DFT-HSE06 gives an Al-on-Ga substitution (Al_{Ga}) in beta-gallium sesquioxide (most stable geometry for each charge state) (remark: not checked against measurements) a lowest principal value of the force dipole tensor at defect charge q = 0 (positive when it dilates the crystal) of -4.6 eV, a second-largest principal component of the elastic dipole tensor for charge state 0 (positive if the defect expands the lattice) of -4.1 eV and a maximum eigenvalue of the elastic dipole tensor P_ij for q = 0 (positive = expansive) of -3.3 eV.
PBE0-D3(BJ)//ωB97X-D3(BJ) predicts that the gas-phase dissociative ionization e⁻ + Zr(NCO)(OMe)3 → Zr(NCO)(OMe)2 + OCH3⁺ (rearranged) + 2 e⁻ (remark: not checked against measurements) has an E_th (thermochemical, 0 K) of 12.09 eV.